## pristine Pt(111), inhibitor layer of (dimethylamino)trimethylsilane (bound by SiMe3(NMe2) → SiC5H14N* + ½ H2), surface cell area 1.67 nm², 0.6 molecules nm⁻²
r²SCAN+rVV10 results
projected vdW area of the molecules per unit surface area, overlaps counted once: 0.26
largest pinhole diameter: 8.7 Å
mean h_top of the molecules, measured from the surface: 5.5 Å

## Ru (No. 194), Ti solute
RPBE on r²SCAN geometries results
remark: the same calculation in r2SCAN missed its lab check on differences between solutes
equilibrium activation energy for diffusion by the vacancy mechanism, relative to its most stable site: 4.66 eV